DFT results

DFT (r2SCAN) gives ScZrTi (space group P-6m2) an E_form of 0.1 eV per atom.
DFT (r2SCAN) predicts that Sr₃Pd₂S (space group No. 65) has an E_form of -1.2 eV per atom.
DFT (r2SCAN) predicts that MgZr6S8 (space group Fm-3m) has an E_form of -1.6 eV per atom.
hybrid DFT (HSE06) gives TiWO5 (space group P-1) an E_form of -2.5 eV per atom.
DFT (r2SCAN) gives Na₆(XeO₆)(O₂) (space group No. 148) an E_form of -0.8 eV per atom.
r2SCAN+rVV10 gives InSn₂Br₅ (space group No. 140) an E_form of -0.8 eV per atom.
DFT (r2SCAN) predicts that CaMg₄HgSi (space group No. 123) has an E_form of -0.1 eV per atom.
r2SCAN+U predicts that BiCuO2 (space group Pbca) has an E_form of -1.0 eV per atom.
DFT (r2SCAN) gives NaLaZn₂O₄ (space group No. 14) an E_form of -2.2 eV per atom.
DFT (PBEsol) predicts that KLa5Ti5O18 (space group R3) has an E_form of -3.3 eV per atom.
HSE06+D3 gives LiTiO(AsO₄) (space group No. 67) an E_form of -2.2 eV per atom.
r2SCAN+rVV10 gives DyAgSe₂ (space group No. 109) an E_form of -1.4 eV per atom.
DFT (r2SCAN) gives Bi₃TiO₇ (space group No. 20) an E_form of -1.8 eV per atom.
DFT (r2SCAN) gives TlNi₃ScHf₃Te₈ (space group No. 156) an E_form of -0.8 eV per atom.
r2SCANh predicts that KTaWO₆ (space group No. 143) has an E_form of -2.6 eV per atom.
r2SCAN+rVV10 predicts that Th₂SCl₂ (space group No. 166) has an E_form of -2.1 eV per atom.